DFT results

HSE06 on r2SCAN geometries run on amorphous ternary oxide containing indium and zinc in a mole ratio of 1 to 5, O atom (bonded to 4 Zn; 3.27 Å from the defect) at interstitial H (charge -1; as H on metal; nearest metals Zn at 1.7 Å, Zn at 1.8 Å, Zn at 2.2 Å, Zn at 2.7 Å and Zn at 2.7 Å) (remark: such values missed their lab check; a learned potential made the glass; usually not the lowest form at this charge) finished: C_Q (e²qQ/h) of ¹⁷O = 2.67 MHz
r2SCAN with semicore states run on amorphous Ga2O3, O atom (bonded to 3 Ga at 1.88 to 1.91 Å), defect-free, quenched sample 5 (remark: such values missed their lab check; a learned potential made the glass) finished: C_Q (e²qQ/h) of ¹⁷O = 4.63 MHz
r2SCAN with semicore states run on amorphous In-Zn oxide (In:Zn = 2:1), O atom (bonded to 4 In at 2.09 to 2.35 Å) (the lower in coupling of 2 such), defect-free, quenched sample 7 (remark: such values missed their lab check; a learned potential made the glass) finished: C_Q (e²qQ/h) of ¹⁷O = -2.40 MHz
LAK on r2SCAN geometries run on In-Ga-Zn oxide (amorphous, 1:3:6 metal atomic ratio), O atom (bonded to 2 Ga and 2 Zn; 3.38 Å from the defect) at an O vacancy (charge +2; the missing O was bonded to 2 Ga and 1 Zn; nearest metals Ga at 1.6 Å, Ga at 2.0 Å, Zn at 2.4 Å, Ga at 3.3 Å and Zn at 3.3 Å) (remark: such values missed their lab check; a learned potential made the glass; includes a lasting rearrangement of the glass) finished: C_Q (e²qQ/h) of ¹⁷O = 1.51 MHz
r2SCAN run on amorphous ternary oxide containing indium and gallium in a mole ratio of 1 to 5, O atom (bonded to 3 Ga; 2.96 Å from the defect) at interstitial H (charge -1; as a hydroxyl; nearest metals Ga at 2.6 Å, In at 2.7 Å, Ga at 2.8 Å, Ga at 3.1 Å and Ga at 3.2 Å) (remark: such values missed their lab check; a learned potential made the glass; metals trap two of the electrons, and in HSE06 such forms are almost never as stable as charge +1; includes a lasting rearrangement of the glass) finished: C_Q (e²qQ/h) of ¹⁷O = 6.31 MHz, EFG asymmetry parameter η = 0.10
LAK on r2SCAN geometries run on amorphous ternary oxide containing gallium and zinc in a mole ratio of 5 to 1, O atom (bonded to 2 Ga and 1 Zn at 1.81 to 1.97 Å), defect-free, quenched sample 8 (remark: such values missed their lab check; a learned potential made the glass) finished: C_Q (e²qQ/h) of ¹⁷O = 5.28 MHz
LAK on r2SCAN geometries run on amorphous ternary oxide containing indium and gallium in a mole ratio of 2 to 1, O atom (bonded to 3 In and 1 Ga at 1.92 to 2.25 Å), defect-free, quenched sample 7 (remark: such values missed their lab check; a learned potential made the glass) finished: C_Q (e²qQ/h) of ¹⁷O = -1.71 MHz
HSE06 on r2SCAN geometries run on amorphous In-Ga-Zn oxide (In:Ga:Zn = 3:2:1), O atom (neighbours Ga at 1.83 Å (which has 4 O), In at 2.06 Å (5 O), In at 2.25 Å (6 O); H at 2.07 Å; 2.07 Å from the defect) at an O vacancy holding one H (charge -1; as H on metal; the missing O was bonded to 2 In and 2 Ga; nearest metals Ga at 1.6 Å, Ga at 1.7 Å, In at 2.5 Å, In at 2.9 Å and In at 3.5 Å) (remark: such values missed their lab check; a learned potential made the glass; metals trap two of the electrons, and in HSE06 such forms are almost never as stable as charge +1; includes a lasting rearrangement of the glass) finished: C_Q (e²qQ/h) of ¹⁷O = 7.03 MHz, EFG asymmetry parameter η = 0.24
r2SCAN run on amorphous ternary oxide containing gallium and zinc in a mole ratio of 2 to 1, O atom (bonded to 2 Ga and 1 Zn; 3.01 Å from the defect) (the lower in coupling of 2 such) at an O vacancy holding one H (charge +1; as H on metal; the missing O was bonded to 2 Ga and 1 Zn; nearest metals Ga at 1.7 Å, Zn at 3.0 Å, Ga at 3.0 Å, Ga at 3.2 Å and Ga at 3.5 Å) (remark: such values missed their lab check; a learned potential made the glass; includes a lasting rearrangement of the glass) finished: C_Q (e²qQ/h) of ¹⁷O = 5.09 MHz, EFG asymmetry parameter η = 0.40
HSE06 on r2SCAN geometries run on amorphous ternary oxide containing indium and zinc in a mole ratio of 1 to 3, O atom (bonded to 4 Zn; 2.88 Å from the defect) at interstitial H (charge +1; as a hydroxyl; nearest metals Zn at 2.3 Å, Zn at 2.4 Å, In at 2.6 Å, In at 2.8 Å and In at 2.9 Å) (remark: such values missed their lab check; a learned potential made the glass) finished: C_Q (e²qQ/h) of ¹⁷O = 1.74 MHz
LAK on r2SCAN geometries run on amorphous In-Ga-Zn oxide (In:Ga:Zn = 1:1:2), O atom (bonded to 1 Ga and 2 Zn; 2.55 Å from the defect) at interstitial H (charge +1; as a hydroxyl; nearest metals In at 2.7 Å, In at 2.8 Å, Zn at 2.9 Å, Zn at 2.9 Å and Ga at 3.1 Å) (remark: such values missed their lab check; a learned potential made the glass) finished: C_Q (e²qQ/h) of ¹⁷O = 4.79 MHz
r2SCAN run on In-Ga-Zn oxide (amorphous, 1:2:1 metal atomic ratio), O atom (bonded to 1 In, 1 Ga and 2 Zn; 3.62 Å from the defect) at an O vacancy holding one H (charge -1; as H on metal; the missing O was bonded to 2 Ga and 1 Zn; nearest metals Ga at 1.4 Å, Ga at 2.1 Å, Zn at 2.6 Å, Ga at 2.9 Å and Ga at 3.1 Å) (remark: such values missed their lab check; a learned potential made the glass; it may ionize in a larger cell; metals trap two of the electrons, and in HSE06 such forms are almost never as stable as charge +1; the sign means little, as η is near 1) finished: C_Q (e²qQ/h) of ¹⁷O = 2.19 MHz, EFG asymmetry parameter η = 0.99
LAK on r2SCAN geometries run on amorphous ternary oxide containing indium and zinc in a mole ratio of 5 to 1, O atom (neighbours Zn at 2.05 Å (which has 5 O), In at 2.14 Å (5 O), In at 2.17 Å (6 O), In at 2.17 Å (5 O); 3.39 Å from the defect) at an O vacancy (charge +2; the missing O was bonded to 3 In and 1 Zn; nearest metals Zn at 1.3 Å, In at 2.3 Å, In at 2.4 Å, In at 2.9 Å and Zn at 3.2 Å) (remark: such values missed their lab check; a learned potential made the glass; includes a lasting rearrangement of the glass) finished: C_Q (e²qQ/h) of ¹⁷O = 2.39 MHz, EFG asymmetry parameter η = 0.67
r2SCAN with semicore states run on amorphous ternary oxide containing indium and zinc in a mole ratio of 1 to 1, O atom (bonded to 2 In and 2 Zn at 1.95 to 2.21 Å), defect-free, quenched sample 7 (remark: such values missed their lab check; a learned potential made the glass) finished: C_Q (e²qQ/h) of ¹⁷O = 3.04 MHz
r2SCAN with semicore states run on amorphous ternary oxide containing indium and gallium in a mole ratio of 1 to 2, O atom (bonded to 2 In and 1 Ga at 1.88 to 2.19 Å), defect-free, quenched sample 7 (remark: such values missed their lab check; a learned potential made the glass) finished: C_Q (e²qQ/h) of ¹⁷O = 4.35 MHz
r2SCAN run on In-Ga-Zn oxide (amorphous, 2:1:3 metal atomic ratio), O atom (bonded to 1 In, 1 Ga and 2 Zn; 3.39 Å from the defect) at an O vacancy holding two H (charge +2; as one H on metal and a hydroxyl; the missing O was bonded to 1 Ga and 3 Zn; nearest metals Zn at 1.9 Å, Zn at 2.0 Å, Zn at 2.3 Å, Ga at 3.1 Å and Zn at 3.4 Å) (remark: such values missed their lab check; a learned potential made the glass) finished: C_Q (e²qQ/h) of ¹⁷O = 1.82 MHz, EFG asymmetry parameter η = 0.48